Relaxed structures from a DFT study of Au on Si's site next to Ga on Si's site in Si (Fd-3m)

They can include metastable forms and reference structures, such as a clean host or a free molecule. Learned potentials proposed many of the starting structures, and made any amorphous part.

A periodic cell (AuGaSi214, charge -1, net moment 1 μB), relaxed in HSE06:
216
Lattice="16.3327 0 0 0 0 16.3327 0 -16.3327 0" pbc="T T T"
Si 0.681 -15.655 0.679
Si 6.132 -15.652 0.675
Si 11.571 -15.655 0.672
Si 3.404 -12.93 0.676
Si 8.846 -12.932 0.673
Si 14.291 -12.937 0.671
Si 0.679 -10.212 0.678
Si 6.123 -10.208 0.681
Si 11.566 -10.214 0.676
Si 3.399 -7.484 0.689
Si 8.844 -7.487 0.684
Si 14.285 -7.505 0.696
Si 0.68 -4.768 0.689
Si 6.121 -4.763 0.691
Si 11.561 -4.767 0.688
Si 3.408 -2.043 0.688
Si 8.842 -2.042 0.685
Si 14.29 -2.045 0.682
Si 4.77 -14.289 2.033
Si 10.207 -14.293 2.032
Si 15.653 -14.291 2.037
Si 2.046 -11.562 2.033
Si 7.487 -11.569 2.038
Si 12.93 -11.572 2.032
Si 4.763 -8.844 2.045
Si 10.208 -8.848 2.041
Si 15.654 -8.848 2.041
Si 7.483 -6.125 2.048
Si 12.926 -6.128 2.045
Si 10.196 -3.405 2.043
Si 15.651 -3.403 2.046
Si 2.043 -0.68 2.043
Si 7.48 -0.681 2.041
Si 12.928 -0.681 2.039
Si 2.042 -6.119 2.055
Si 4.762 -3.401 2.057
Si 14.29 -15.651 3.4
Si 3.41 -15.646 3.395
Si 8.839 -15.649 3.392
Si 0.681 -12.914 3.385
Si 6.123 -12.926 3.401
Si 11.565 -12.93 3.392
Si 3.4 -10.2 3.405
Si 8.844 -10.206 3.402
Si 14.285 -10.194 3.384
Si 0.675 -7.483 3.407
Si 6.119 -7.48 3.409
Si 11.562 -7.482 3.407
Si 3.392 -4.752 3.423
Si 8.837 -4.761 3.412
Si 14.285 -4.763 3.404
Si 0.677 -2.037 3.406
Si 6.124 -2.036 3.412
Si 11.554 -2.04 3.392
Si 2.049 -14.269 4.736
Si 15.654 -11.533 4.728
Si 12.912 -3.398 4.749
Si 7.485 -14.288 4.76
Si 12.926 -14.284 4.754
Si 4.764 -11.561 4.762
Si 10.207 -11.568 4.759
Si 2.042 -8.835 4.77
Si 7.483 -8.842 4.765
Si 12.927 -8.844 4.761
Si 4.759 -6.115 4.774
Si 10.202 -6.12 4.77
Si 15.647 -6.12 4.769
Si 2.027 -3.388 4.788
Si 7.481 -3.397 4.779
Si 4.76 -0.676 4.769
Si 10.194 -0.676 4.751
Si 15.651 -0.674 4.765
Si 0.686 -15.609 6.089
Si 6.128 -15.648 6.125
Si 11.553 -15.649 6.104
Si 3.406 -12.924 6.121
Si 8.844 -12.926 6.122
Si 14.284 -12.873 6.067
Si 0.68 -10.2 6.122
Si 6.121 -10.199 6.126
Si 11.561 -10.201 6.122
Si 3.392 -7.466 6.137
Si 8.837 -7.477 6.129
Si 14.285 -7.486 6.126
Si 11.568 -4.761 6.129
Si 0.65 -4.745 6.145
Si 6.107 -4.748 6.141
Si 3.38 -2.008 6.144
Si 8.854 -2.039 6.134
Si 14.259 -2.034 6.103
Si 15.656 -14.203 7.393
Si 4.781 -14.273 7.486
Si 10.207 -14.288 7.479
Si 2.047 -11.56 7.484
Si 7.487 -11.56 7.483
Si 12.926 -11.56 7.476
Si 4.762 -8.832 7.488
Si 10.196 -8.846 7.484
Si 15.651 -8.844 7.487
Si 2.027 -6.101 7.502
Si 7.481 -6.11 7.492
Si 12.912 -6.14 7.491
Si 4.736 -3.386 7.504
Si 10.229 -3.388 7.501
Si 15.561 -3.406 7.484
Si 7.487 -0.678 7.49
Si 2.033 -0.592 7.482
Si 12.931 -0.647 7.462
Si 14.335 -15.563 8.701
Si 8.856 -15.654 8.848
Si 3.421 -15.622 8.841
Si 0.682 -12.923 8.833
Si 6.138 -12.92 8.847
Si 11.569 -12.927 8.841
Si 3.408 -10.201 8.846
Si 8.842 -10.205 8.847
Si 14.29 -10.208 8.844
Si 11.554 -7.497 8.849
Ga 0.715 -2.081 8.808
Si 0.677 -7.484 8.853
Si 6.124 -7.477 8.853
Si 8.854 -4.756 8.85
Si 14.259 -4.786 8.855
Si 3.38 -4.745 8.881
Si 6.121 -2.037 8.852
Si 11.611 -2.03 8.86
Si 2.047 -14.282 10.202
Si 7.491 -14.294 10.207
Si 12.959 -14.303 10.157
Si 4.771 -11.563 10.206
Si 10.207 -11.569 10.2
Si 15.655 -11.57 10.202
Si 2.044 -8.846 10.21
Si 7.48 -8.848 10.208
Si 12.928 -8.85 10.208
Si 4.76 -6.12 10.213
Si 10.193 -6.139 10.213
Si 15.651 -6.124 10.215
Si 7.487 -3.4 10.211
Si 12.93 -3.429 10.242
Si 4.754 -0.68 10.21
Si 10.224 -0.683 10.206
Si 2.032 -3.408 10.297
Au 15.423 -0.592 10.3
Si 11.62 -15.674 11.548
Si 14.297 -12.948 11.549
Si 0.724 -15.661 11.559
Si 6.125 -15.656 11.566
Si 3.408 -12.923 11.563
Si 8.863 -12.943 11.566
Si 0.681 -10.21 11.567
Si 6.132 -10.214 11.571
Si 11.571 -10.217 11.567
Si 3.41 -7.494 11.576
Si 8.839 -7.497 11.573
Si 14.29 -7.49 11.572
Si 0.686 -4.801 11.613
Si 6.128 -4.764 11.575
Si 11.552 -4.786 11.573
Si 3.421 -2.048 11.6
Si 8.855 -2.042 11.568
Si 14.333 -2.19 11.659
Si 4.759 -14.296 12.926
Si 10.241 -14.313 12.909
Si 15.662 -14.314 12.907
Si 2.043 -11.573 12.928
Si 7.495 -11.582 12.925
Si 12.939 -11.585 12.917
Si 4.77 -8.856 12.933
Si 10.207 -8.858 12.929
Si 15.653 -8.852 12.931
Si 7.485 -6.13 12.934
Si 12.925 -6.136 12.938
Si 4.781 -3.404 12.949
Si 10.207 -3.41 12.934
Si 2.045 -0.687 12.938
Si 7.491 -0.683 12.928
Si 12.959 -0.733 12.919
Si 2.049 -6.153 12.954
Si 15.655 -3.497 13.019
Si 3.407 -15.659 14.298
Si 8.863 -15.656 14.279
Si 14.297 -15.673 14.273
Si 0.679 -12.941 14.281
Si 6.126 -12.937 14.285
Si 11.577 -12.94 14.282
Si 3.404 -10.213 14.292
Si 8.846 -10.216 14.29
Si 14.291 -10.218 14.285
Si 0.681 -7.504 14.308
Si 6.123 -7.489 14.296
Si 11.565 -7.498 14.293
Si 3.406 -4.768 14.298
Si 8.844 -4.767 14.296
Si 14.284 -4.823 14.35
Si 0.681 -2.056 14.298
Si 6.138 -2.042 14.302
Si 11.569 -2.049 14.295
Si 2.042 -14.295 15.649
Si 7.495 -14.297 15.64
Si 12.939 -14.305 15.637
Si 4.768 -11.574 15.648
Si 10.212 -11.578 15.644
Si 15.654 -11.576 15.646
Si 2.046 -8.856 15.66
Si 7.487 -8.851 15.653
Si 12.93 -8.857 15.65
Si 15.654 -6.161 15.689
Si 4.764 -6.127 15.661
Si 10.207 -6.13 15.654
Si 2.046 -3.405 15.662
Si 7.487 -3.407 15.662
Si 12.926 -3.413 15.662
Si 4.77 -0.683 15.658
Si 10.207 -0.689 15.654
Si 15.655 -0.688 15.652

A periodic cell (AuGaSi214, net moment 2 μB), relaxed in HSE06:
216
Lattice="16.3327 0 0 0 0 16.3327 0 -16.3327 0" pbc="T T T"
Si 6.128 -15.651 0.682
Si 11.588 -15.665 0.668
Si 0.771 -15.639 0.694
Si 3.424 -12.909 0.684
Si 8.855 -12.935 0.68
Si 14.303 -12.949 0.668
Si 0.681 -10.21 0.681
Si 6.134 -10.205 0.684
Si 11.574 -10.217 0.68
Si 3.404 -7.49 0.684
Si 8.843 -7.495 0.684
Si 14.289 -7.49 0.682
Si 0.67 -4.792 0.717
Si 6.129 -4.765 0.684
Si 11.547 -4.785 0.684
Si 14.278 -2.132 0.694
Si 3.431 -2.031 0.717
Si 8.848 -2.043 0.681
Si 4.769 -14.289 2.044
Si 10.223 -14.301 2.032
Si 15.676 -14.303 2.03
Si 2.046 -11.566 2.044
Si 7.493 -11.573 2.04
Si 12.939 -11.584 2.032
Si 10.211 -8.855 2.04
Si 15.652 -8.851 2.043
Si 4.768 -8.849 2.045
Si 7.487 -6.129 2.045
Si 12.928 -6.13 2.044
Si 10.204 -3.407 2.044
Si 7.489 -0.681 2.043
Si 12.941 -0.705 2.03
Si 2.047 -6.146 2.063
Si 4.784 -3.408 2.063
Si 15.648 -3.432 2.073
Si 2.071 -0.676 2.073
Si 8.855 -15.653 3.398
Si 14.303 -15.665 3.384
Si 3.424 -15.649 3.424
Si 0.685 -12.931 3.402
Si 6.131 -12.93 3.403
Si 11.575 -12.936 3.397
Si 3.405 -10.207 3.407
Si 8.85 -10.211 3.403
Si 14.292 -10.217 3.398
Si 0.678 -7.5 3.416
Si 6.124 -7.486 3.407
Si 11.569 -7.492 3.403
Si 3.404 -4.765 3.409
Si 8.845 -4.767 3.407
Si 14.288 -4.785 3.424
Si 0.682 -2.044 3.405
Si 6.138 -2.04 3.416
Si 11.569 -2.047 3.402
Si 12.939 -14.301 4.749
Si 2.046 -14.289 4.767
Si 7.493 -14.293 4.76
Si 4.768 -11.569 4.763
Si 10.212 -11.574 4.759
Si 15.655 -11.571 4.762
Si 2.045 -8.851 4.772
Si 12.931 -8.855 4.76
Si 7.487 -8.849 4.764
Si 4.764 -6.125 4.77
Si 10.208 -6.129 4.764
Si 15.652 -6.138 4.777
Si 2.042 -3.403 4.767
Si 7.489 -3.407 4.772
Si 12.927 -3.407 4.767
Si 4.777 -0.681 4.777
Si 10.209 -0.684 4.762
Si 15.654 -0.683 4.763
Si 0.682 -15.652 6.123
Si 11.574 -15.653 6.116
Si 6.134 -15.649 6.128
Si 3.405 -12.926 6.126
Si 8.85 -12.93 6.122
Si 14.292 -12.935 6.116
Si 0.68 -10.208 6.125
Si 6.125 -10.207 6.126
Si 11.569 -10.211 6.122
Si 3.401 -7.483 6.131
Si 8.845 -7.486 6.126
Si 14.288 -7.495 6.128
Si 0.68 -4.766 6.128
Si 6.122 -4.763 6.132
Si 11.565 -4.767 6.126
Si 3.404 -2.041 6.128
Si 8.847 -2.042 6.125
Si 14.29 -2.043 6.123
Si 4.768 -14.288 7.484
Si 10.211 -14.293 7.478
Si 15.652 -14.29 7.482
Si 2.045 -11.561 7.482
Si 7.487 -11.569 7.484
Si 12.931 -11.573 7.478
Si 4.764 -8.845 7.488
Si 10.208 -8.849 7.484
Si 15.652 -8.848 7.485
Si 2.04 -6.121 7.493
Si 7.483 -6.125 7.488
Si 12.927 -6.129 7.484
Si 4.759 -3.402 7.493
Si 10.199 -3.407 7.482
Si 15.65 -3.403 7.485
Si 2.042 -0.679 7.485
Si 7.486 -0.68 7.485
Si 12.929 -0.681 7.482
Si 14.289 -15.65 8.843
Si 3.404 -15.648 8.843
Si 8.843 -15.649 8.838
Si 0.678 -12.917 8.833
Si 6.124 -12.926 8.847
Si 11.569 -12.93 8.84
Si 3.401 -10.201 8.85
Si 8.845 -10.207 8.846
Si 14.288 -10.205 8.838
Si 0.678 -7.485 8.848
Si 11.565 -7.486 8.847
Si 8.84 -4.763 8.85
Si 14.287 -4.765 8.843
Si 0.678 -2.039 8.845
Si 6.124 -2.04 8.847
Si 11.555 -2.04 8.833
Si 6.121 -7.482 8.851
Si 3.395 -4.757 8.859
Si 2.047 -14.27 10.187
Si 7.487 -14.288 10.203
Si 12.928 -14.289 10.203
Si 4.764 -11.563 10.207
Si 10.208 -11.569 10.203
Si 15.652 -11.556 10.195
Si 2.04 -8.84 10.212
Si 7.483 -8.845 10.207
Si 12.927 -8.849 10.204
Si 4.758 -6.12 10.213
Si 10.202 -6.125 10.208
Si 15.644 -6.127 10.206
Si 2.03 -3.392 10.219
Si 7.479 -3.402 10.212
Si 12.909 -3.408 10.187
Si 4.766 -0.673 10.206
Si 10.194 -0.681 10.195
Si 15.651 -0.679 10.204
Si 0.67 -15.616 11.541
Si 11.547 -15.649 11.548
Si 14.288 -12.909 11.548
Si 14.255 -2.031 11.541
Si 6.129 -15.648 11.568
Si 3.404 -12.924 11.568
Si 8.845 -12.926 11.566
Si 0.68 -10.205 11.567
Si 6.122 -10.201 11.57
Si 11.565 -10.207 11.566
Si 3.395 -7.474 11.576
Si 8.84 -7.483 11.57
Si 14.287 -7.49 11.568
Si 0.666 -4.756 11.577
Si 6.113 -4.757 11.576
Si 11.563 -4.765 11.568
Si 3.395 -2.028 11.576
Si 8.844 -2.041 11.567
Si 4.785 -14.27 12.924
Si 10.204 -14.289 12.925
Si 15.648 -14.26 12.901
Si 2.042 -11.566 12.93
Si 7.489 -11.56 12.926
Si 12.927 -11.566 12.926
Si 10.199 -8.851 12.926
Si 4.759 -8.84 12.931
Si 15.65 -8.848 12.93
Si 2.03 -6.114 12.941
Si 7.479 -6.121 12.931
Si 12.909 -6.146 12.925
Si 4.752 -3.392 12.941
Si 10.204 -3.403 12.93
Si 15.543 -3.443 12.89
Si 7.486 -0.679 12.93
Si 12.898 -0.676 12.901
Si 2.082 -0.572 12.889
Si 14.278 -15.639 14.201
Au 0.784 -2.145 14.188
Si 8.848 -15.652 14.29
Si 3.431 -15.616 14.301
Si 0.682 -12.928 14.289
Si 6.138 -12.917 14.293
Si 11.569 -12.931 14.286
Si 3.404 -10.205 14.291
Si 8.847 -10.208 14.291
Si 14.29 -10.21 14.29
Si 0.678 -7.488 14.294
Si 6.124 -7.485 14.293
Si 11.555 -7.5 14.293
Si 3.395 -4.756 14.305
Si 8.844 -4.766 14.291
Si 14.255 -4.792 14.301
Si 6.127 -2.039 14.294
Si 11.567 -2.044 14.289
Si 12.941 -14.303 15.628
Si 10.21 -11.571 15.649
Si 15.654 -11.57 15.65
Si 10.208 -0.683 15.65
Si 2.071 -14.26 15.656
Si 7.49 -14.29 15.652
Si 4.777 -11.556 15.652
Si 12.929 -8.851 15.652
Si 2.042 -8.848 15.654
Si 7.486 -8.848 15.653
Si 4.765 -6.127 15.66
Si 10.194 -6.138 15.652
Si 15.651 -6.129 15.654
Si 7.486 -3.403 15.654
Si 12.898 -3.432 15.656
Si 4.767 -0.679 15.654
Ga 15.574 -0.604 15.73
Si 2.082 -3.443 15.761

A periodic cell (AuGaSi214, charge +1, net moment 1 μB), relaxed in HSE06:
216
Lattice="16.3327 0 0 0 0 16.3327 0 -16.3327 0" pbc="T T T"
Si 6.128 -15.651 0.679
Si 11.564 -15.656 0.684
Au 0.787 -15.552 0.7
Si 14.305 -12.951 0.656
Si 3.407 -12.925 0.664
Si 8.845 -12.929 0.681
Si 0.682 -10.204 0.678
Si 6.129 -10.204 0.68
Si 11.576 -10.215 0.677
Si 3.404 -7.488 0.681
Si 8.846 -7.487 0.682
Si 14.289 -7.486 0.682
Si 0.677 -4.769 0.684
Si 6.118 -4.757 0.677
Si 11.563 -4.769 0.688
Si 3.381 -2.029 0.658
Si 8.846 -2.043 0.683
Si 14.262 -2.071 0.773
Si 4.757 -14.295 2.028
Si 10.203 -14.294 2.041
Si 2.039 -11.574 2.028
Si 7.481 -11.572 2.04
Si 4.761 -8.852 2.04
Si 10.208 -8.855 2.044
Si 15.652 -8.846 2.041
Si 2.039 -6.129 2.041
Si 7.479 -6.125 2.044
Si 12.924 -6.133 2.046
Si 10.2 -3.408 2.046
Si 7.486 -0.68 2.041
Si 15.585 -14.297 2.133
Si 12.941 -11.58 2.05
Si 4.753 -3.393 2.051
Si 15.638 -3.444 2.071
Si 2.034 -0.752 2.138
Si 12.889 -0.695 2.07
Si 8.843 -15.653 3.405
Si 14.253 -15.696 3.445
Si 3.393 -15.639 3.407
Si 0.696 -12.939 3.406
Si 6.115 -12.933 3.398
Si 11.568 -12.938 3.401
Si 3.4 -10.216 3.398
Si 8.843 -10.213 3.401
Si 14.295 -10.21 3.401
Si 0.68 -7.49 3.405
Si 6.121 -7.49 3.401
Si 11.564 -7.493 3.405
Si 3.396 -4.766 3.402
Si 8.841 -4.769 3.405
Si 14.28 -4.792 3.428
Si 0.638 -2.085 3.449
Si 11.542 -2.052 3.428
Si 6.123 -2.038 3.402
Si 2.039 -14.295 4.784
Si 7.48 -14.291 4.758
Si 12.912 -14.285 4.787
Si 4.762 -11.571 4.761
Si 10.206 -11.57 4.761
Si 15.644 -11.572 4.767
Si 2.042 -8.853 4.759
Si 12.927 -8.851 4.766
Si 7.486 -8.848 4.762
Si 4.763 -6.127 4.762
Si 10.205 -6.128 4.766
Si 15.65 -6.142 4.777
Si 2.048 -3.424 4.79
Si 7.482 -3.406 4.766
Si 12.923 -3.41 4.773
Si 4.761 -0.69 4.768
Si 10.191 -0.683 4.777
Si 15.641 -0.692 4.802
Si 0.677 -15.656 6.14
Si 11.557 -15.662 6.137
Si 6.122 -15.648 6.123
Si 3.407 -12.926 6.129
Si 8.844 -12.932 6.119
Si 14.291 -12.933 6.131
Si 0.685 -10.212 6.122
Si 6.125 -10.209 6.121
Si 11.566 -10.211 6.124
Si 3.401 -7.489 6.12
Si 8.845 -7.488 6.126
Si 14.287 -7.495 6.132
Si 0.671 -4.777 6.138
Si 6.122 -4.766 6.124
Si 11.564 -4.769 6.133
Si 14.276 -2.056 6.147
Si 3.4 -2.043 6.132
Si 8.839 -2.046 6.133
Si 4.765 -14.29 7.486
Si 10.202 -14.288 7.486
Si 15.65 -14.291 7.495
Si 2.043 -11.568 7.486
Si 7.488 -11.567 7.481
Si 12.927 -11.566 7.488
Si 15.652 -8.85 7.484
Si 4.766 -8.845 7.481
Si 10.208 -8.847 7.487
Si 2.045 -6.131 7.487
Si 7.486 -6.125 7.487
Si 12.929 -6.127 7.492
Si 4.767 -3.405 7.489
Si 10.206 -3.404 7.492
Si 15.649 -3.411 7.498
Si 2.042 -0.683 7.495
Si 7.483 -0.681 7.484
Si 12.922 -0.683 7.498
Si 3.407 -15.651 8.846
Si 8.848 -15.653 8.843
Si 0.681 -12.926 8.846
Si 6.13 -12.928 8.842
Si 11.566 -12.929 8.844
Si 3.405 -10.203 8.842
Si 8.848 -10.208 8.846
Si 14.289 -10.201 8.843
Si 0.679 -7.485 8.843
Si 6.125 -7.485 8.846
Si 3.404 -4.767 8.845
Si 6.132 -2.044 8.843
Si 14.287 -15.653 8.851
Si 11.568 -7.486 8.85
Si 8.847 -4.765 8.851
Si 14.288 -4.767 8.858
Si 0.68 -2.045 8.851
Si 11.566 -2.045 8.858
Si 2.045 -14.288 10.202
Si 7.496 -14.285 10.199
Si 12.926 -14.288 10.205
Si 4.771 -11.562 10.198
Si 10.211 -11.565 10.208
Si 15.653 -11.555 10.195
Si 2.048 -8.837 10.199
Si 7.489 -8.844 10.207
Si 12.932 -8.842 10.211
Si 4.768 -6.122 10.208
Si 10.211 -6.122 10.212
Si 15.653 -6.127 10.212
Si 2.044 -3.406 10.206
Si 7.491 -3.401 10.212
Si 12.933 -3.4 10.221
Si 4.778 -0.679 10.195
Si 10.205 -0.68 10.212
Si 15.652 -0.681 10.207
Si 14.286 -12.908 11.545
Si 3.424 -2.046 11.546
Si 6.143 -15.654 11.552
Si 0.683 -15.65 11.558
Si 11.568 -15.648 11.57
Si 3.408 -12.924 11.555
Si 8.851 -12.927 11.567
Si 0.678 -10.189 11.551
Si 6.128 -10.205 11.566
Si 11.57 -10.203 11.569
Si 3.406 -7.482 11.567
Si 8.849 -7.483 11.569
Si 14.291 -7.482 11.576
Si 0.685 -4.764 11.57
Si 6.129 -4.763 11.57
Si 11.571 -4.761 11.577
Si 8.85 -2.041 11.576
Si 14.299 -2.034 11.58
Si 4.793 -14.274 12.899
Si 10.207 -14.289 12.931
Si 15.652 -14.263 12.89
Si 7.493 -11.562 12.926
Si 12.93 -11.566 12.929
Si 2.058 -11.537 12.896
Si 4.771 -8.839 12.926
Si 10.212 -8.84 12.93
Si 15.654 -8.845 12.931
Si 2.044 -6.125 12.931
Si 7.492 -6.12 12.931
Si 12.937 -6.115 12.939
Si 4.766 -3.403 12.93
Si 10.218 -3.396 12.939
Si 15.665 -3.394 12.937
Si 2.069 -0.68 12.891
Si 7.487 -0.679 12.932
Si 12.938 -0.667 12.937
Si 3.441 -15.662 14.236
Si 0.669 -12.888 14.232
Si 8.848 -15.652 14.292
Si 14.276 -15.561 14.263
Si 6.134 -12.926 14.286
Si 11.553 -12.912 14.29
Si 3.407 -10.198 14.285
Si 8.848 -10.198 14.29
Si 14.29 -10.207 14.29
Si 0.681 -7.484 14.292
Si 6.135 -7.484 14.29
Si 11.572 -7.481 14.294
Si 3.421 -4.78 14.29
Si 8.851 -4.76 14.294
Si 14.299 -4.75 14.303
Si 0.772 -2.057 14.264
Si 6.124 -2.042 14.291
Si 11.583 -2.033 14.303
Si 2.113 -14.213 15.508
Si 7.488 -14.289 15.65
Si 12.902 -14.276 15.65
Si 4.775 -11.557 15.638
Si 15.663 -11.566 15.648
Si 2.044 -8.844 15.65
Ga 15.549 -0.783 15.567
Si 4.765 -0.669 15.65
Si 10.199 -11.56 15.654
Si 7.489 -8.844 15.651
Si 12.931 -8.847 15.653
Si 4.773 -6.134 15.654
Si 10.206 -6.126 15.655
Si 15.651 -6.127 15.654
Si 2.057 -3.431 15.651
Si 7.485 -3.401 15.654
Si 12.931 -3.402 15.671
Si 10.206 -0.681 15.654

A periodic cell (AuGaSi214, charge +1, net moment 1 μB), relaxed in HSE06:
216
Lattice="16.3327 0 0 0 0 16.3327 0 -16.3327 0" pbc="T T T"
Si 11.583 -15.66 0.669
Si 0.772 -15.636 0.71
Si 6.127 -15.65 0.682
Si 3.422 -12.914 0.682
Si 8.853 -12.933 0.678
Si 14.3 -12.944 0.669
Si 0.682 -10.209 0.679
Si 6.135 -10.209 0.682
Si 11.574 -10.212 0.677
Si 3.408 -7.495 0.685
Si 8.849 -7.496 0.681
Si 14.292 -7.483 0.679
Si 0.672 -4.796 0.731
Si 6.136 -4.768 0.686
Si 11.553 -4.782 0.681
Si 14.275 -2.134 0.707
Si 3.451 -2.028 0.744
Si 8.849 -2.042 0.68
Si 4.767 -14.29 2.043
Si 10.218 -14.297 2.033
Si 15.666 -14.298 2.036
Si 2.044 -11.568 2.04
Si 7.493 -11.573 2.041
Si 12.938 -11.579 2.032
Si 4.771 -8.854 2.045
Si 10.213 -8.853 2.041
Si 15.655 -8.847 2.038
Si 7.494 -6.132 2.045
Si 12.931 -6.127 2.041
Si 10.208 -3.405 2.04
Si 7.489 -0.682 2.041
Si 12.939 -0.693 2.034
Si 2.059 -6.151 2.07
Si 4.799 -3.419 2.077
Si 15.654 -3.429 2.08
Si 2.071 -0.68 2.083
Si 8.852 -15.652 3.396
Si 14.299 -15.659 3.391
Si 3.426 -15.646 3.427
Si 0.686 -12.928 3.402
Si 6.13 -12.931 3.403
Si 11.572 -12.932 3.395
Si 3.406 -10.212 3.404
Si 8.85 -10.21 3.402
Si 14.292 -10.211 3.394
Si 0.679 -7.502 3.417
Si 6.128 -7.489 3.405
Si 11.571 -7.49 3.401
Si 3.409 -4.769 3.416
Si 8.852 -4.766 3.404
Si 14.287 -4.785 3.425
Si 0.684 -2.043 3.414
Si 6.146 -2.038 3.422
Si 11.569 -2.046 3.401
Si 2.045 -14.287 4.767
Si 7.491 -14.293 4.761
Si 12.934 -14.294 4.751
Si 4.768 -11.571 4.764
Si 10.211 -11.572 4.76
Si 15.654 -11.565 4.759
Si 2.048 -8.856 4.771
Si 12.932 -8.852 4.759
Si 7.489 -8.85 4.765
Si 4.771 -6.132 4.773
Si 10.211 -6.129 4.763
Si 15.654 -6.139 4.775
Si 2.045 -3.405 4.77
Si 7.497 -3.409 4.773
Si 12.927 -3.405 4.765
Si 4.779 -0.681 4.777
Si 10.206 -0.681 4.76
Si 15.652 -0.68 4.764
Si 0.68 -15.648 6.121
Si 6.132 -15.65 6.129
Si 11.566 -15.649 6.113
Si 3.404 -12.926 6.128
Si 8.847 -12.929 6.121
Si 14.288 -12.926 6.113
Si 0.68 -10.209 6.128
Si 6.126 -10.209 6.126
Si 11.568 -10.208 6.121
Si 3.405 -7.491 6.129
Si 8.848 -7.486 6.125
Si 14.289 -7.494 6.127
Si 0.682 -4.768 6.125
Si 6.13 -4.766 6.129
Si 11.566 -4.765 6.126
Si 3.407 -2.042 6.126
Si 8.848 -2.04 6.128
Si 14.288 -2.041 6.12
Si 4.767 -14.289 7.484
Si 10.206 -14.29 7.479
Si 15.65 -14.283 7.473
Si 2.045 -11.564 7.487
Si 7.486 -11.569 7.485
Si 12.929 -11.567 7.479
Si 4.766 -8.85 7.49
Si 10.208 -8.848 7.484
Si 15.652 -8.844 7.487
Si 2.043 -6.127 7.485
Si 7.488 -6.128 7.49
Si 12.928 -6.129 7.482
Si 4.765 -3.404 7.485
Si 10.202 -3.407 7.483
Si 15.65 -3.404 7.476
Si 2.042 -0.678 7.477
Si 7.482 -0.68 7.488
Si 12.923 -0.678 7.473
Si 3.399 -15.652 8.841
Si 8.838 -15.648 8.839
Si 14.277 -15.637 8.824
Si 0.671 -12.921 8.837
Si 6.122 -12.927 8.848
Si 11.564 -12.925 8.839
Si 8.845 -10.206 8.845
Si 14.287 -10.2 8.839
Si 0.684 -7.483 8.848
Si 11.567 -7.483 8.847
Si 3.407 -4.768 8.842
Si 14.29 -4.762 8.838
Si 0.677 -2.039 8.831
Si 6.121 -2.046 8.849
Si 11.554 -2.032 8.831
Si 3.401 -10.205 8.853
Si 6.124 -7.486 8.85
Si 8.844 -4.763 8.851
Si 2.047 -14.276 10.188
Si 7.482 -14.288 10.206
Si 12.923 -14.284 10.199
Si 4.762 -11.568 10.21
Si 10.205 -11.566 10.205
Si 15.65 -11.553 10.195
Si 2.042 -8.84 10.213
Si 7.485 -8.847 10.209
Si 12.927 -8.844 10.205
Si 4.762 -6.123 10.21
Si 10.206 -6.125 10.209
Si 15.643 -6.124 10.202
Si 2.038 -3.401 10.187
Si 7.481 -3.403 10.212
Si 12.906 -3.41 10.178
Si 4.761 -0.672 10.205
Si 10.191 -0.679 10.194
Si 15.64 -0.671 10.169
Si 0.637 -15.62 11.531
Si 11.541 -15.641 11.543
Si 14.281 -12.903 11.544
Si 14.242 -2 11.517
Si 6.123 -15.656 11.571
Si 3.395 -12.93 11.572
Si 8.84 -12.925 11.566
Si 0.68 -10.204 11.567
Si 6.12 -10.204 11.571
Si 11.565 -10.203 11.566
Si 3.399 -7.475 11.574
Si 8.843 -7.483 11.57
Si 14.294 -7.485 11.569
Si 0.691 -4.755 11.563
Si 6.118 -4.762 11.573
Si 11.566 -4.758 11.569
Si 3.394 -2.06 11.566
Si 8.844 -2.041 11.566
Si 15.576 -3.394 12.827
Si 2.04 -0.619 12.845
Si 4.753 -14.302 12.922
Si 10.2 -14.285 12.925
Si 15.639 -14.252 12.902
Si 2.039 -11.565 12.931
Si 7.478 -11.569 12.927
Si 12.925 -11.562 12.926
Si 4.76 -8.841 12.932
Si 10.208 -8.841 12.927
Si 15.653 -8.847 12.93
Si 2.037 -6.116 12.944
Si 7.482 -6.123 12.931
Si 12.939 -6.115 12.92
Si 4.761 -3.401 12.943
Si 10.203 -3.401 12.93
Si 7.487 -0.681 12.931
Si 12.888 -0.667 12.899
Si 14.261 -15.625 14.199
Si 3.383 -15.666 14.318
Si 8.847 -15.65 14.289
Si 0.677 -12.926 14.288
Si 6.118 -12.937 14.295
Si 11.564 -12.924 14.284
Si 3.404 -10.206 14.29
Si 8.846 -10.208 14.29
Si 14.29 -10.207 14.289
Si 0.682 -7.489 14.292
Si 6.129 -7.49 14.292
Si 11.575 -7.48 14.293
Si 3.41 -4.767 14.307
Si 8.846 -4.766 14.29
Si 14.302 -4.742 14.31
Au 0.773 -2.156 14.269
Si 6.13 -2.043 14.293
Si 11.563 -2.038 14.287
Si 12.931 -14.292 15.633
Si 10.208 -11.567 15.649
Si 2.058 -14.263 15.655
Si 7.487 -14.292 15.651
Si 4.773 -11.559 15.651
Si 15.652 -11.567 15.65
Si 2.044 -8.849 15.654
Si 7.489 -8.85 15.653
Si 12.933 -8.846 15.65
Si 4.776 -6.136 15.666
Si 10.199 -6.134 15.65
Si 15.664 -6.123 15.652
Si 7.49 -3.405 15.655
Si 12.902 -3.419 15.652
Si 4.77 -0.69 15.657
Si 10.206 -0.68 15.65
Ga 15.55 -0.575 15.74
Si 2.128 -3.466 15.795
